Q: What does LDA against the same structure give for spinel manganese dioxide (compare: structure)?
A: The E − E_ref (LDA, ref: lower-energy structure in the trial report) is 154 meV atom⁻¹.